Computed values

pristine (110) facet of Cu, ordered monolayer of the thiol C8H18S (R-SH → RS* + ½ H2, R = octyl), coverage 3.72 molecules nm⁻², 1 per surface cell
functional: rev-vdW-DF2
remark: this kind of calculation missed its lab check; without the metal adatoms that real thiolates bind; such tilts were far too large
chain tilt with respect to the substrate normal: 50 degrees

clean rutile SnO2 (110) surface, ordered monolayer of the phosphonic acid C12H11O3P (R-PO(OH)2 → RPO3H* + H*, R = biphenyl-4-yl, H* on a surface anion), coverage 2.33 molecules nm⁻², 1 per surface cell
functional: rev-vdW-DF2
remark: this kind of calculation missed its lab check; sensitive to the slab's thickness; such tilts were far too large; protons moved, so the layer isn't quite the equation's product
chain tilt with respect to the substrate normal: 57 degrees

pristine (111) facet of Al, ordered monolayer of the alcohol C12H26O (R-OH → RO* + ½ H2, R = dodecyl), coverage 4.84 molecules nm⁻², 1 per surface cell
functional: rev-vdW-DF2
remark: this kind of calculation missed its lab check; such tilts were far too large
chain tilt with respect to the substrate normal: 34 degrees